* α-Ge3N4, sulfur substituting for nitrogen (SN) (site 3 of 4), 1 out of 16: r2SCAN+D3(BJ) (remark: doubtful: it includes the strain energy of another functional's geometry) substitution energy 2.65 eV
* CoAgCu2Al6 in P3m1, No. 156: DFT-PBEsol volume per atom 14.9 A^3/atom